{"formula": "a free-standing (112) film of 8 cation layers cut from tetragonal (P42/nmc) Hf0.5Zr0.5O2", "case": "indexed on a 3.6 × 3.6 × 5.2 Å cell, Hf and Zr in alternate planes, with 1 NH3 taken up on each face per 37 Å² cell", "xc": "r²SCAN+rVV10", "remark": "not checked against measurements; it may have no barrier to the lower form; only metastable", "surface energy γ (mean of both faces, relative to the crystal and free NH3 at 0 K) [J m-2]": 1.21, "excess energy over the bulk monoclinic (P21/c) polymorph and free NH3 molecules at 0 K [meV per cation]": 441.9, "energy relative to the most stable structure found for this film [meV per cation]": 38}